{"formula": "H-capped Si0.5Ge0.5(100)-(2×1) surface (one H per dimer atom) to which 13.1 O per nm² have been added", "case": "recoil ejection of OH from the surface, kick along the outward normal to the group OH as a whole, which has 1 O-Si bond to the surface and whose O lies 0.26 Å below the highest atom, 1.22 nm² cell at 0 K, one trajectory after a recoil of 7.268 eV", "xc": "r²SCAN molecular dynamics", "largest displacement in the slab (as the OH comes clear) [Å]": 1.11}